DFT results

Hg2Zn3Se2Te3 (R3m), (11-20) surface, 8.6 Å film by r2SCAN → surface energy 0.25 J/m²
In6P3AsSb2 (Pm), Se_P (site 2 of 3), 1 in 6 by PBEsol (remark: doubtful: it includes the strain energy of another functional's geometry) → substitution energy -0.36 eV